{"compound": "H adatom on the Ru(0001) surface with an initial Si areal density of 11.8 nm⁻²", "system": "in-plane cell area 1.02 nm²", "method": "r2SCAN+rVV10//rev-vdW-DF2", "remark": "the same calculation in rev-vdW-DF2 missed its lab check on clean surfaces; the surface itself rearranges; the layer rearranges into a lower form than its reference", "formation energy (against H2(g)) [eV]": -0.90, "change in adsorption energy from the clean surface (positive if weaker) [eV]": -0.18}